Calculated properties

Formula; System; Theory; Remark; Mean Cl–Sr pair ICOHP for added Cl located more than 0.6 Å below the topmost of its 3 bonded Sr [eV]; Mean ICOBI bond order of Cl–Sr bonds for an added Cl atom bound to 3 Sr with at least one of them over 0.6 Å higher than itself
initially bare tetragonal SrTiO3(001), SrO-ended, after adsorbing 9.9 HCl per nm²; 1.21 nm² cell; r2SCAN+rVV10; "a rebuilt layer, which a real surface needn't reach; from a provisional projection"; -0.85; 0.12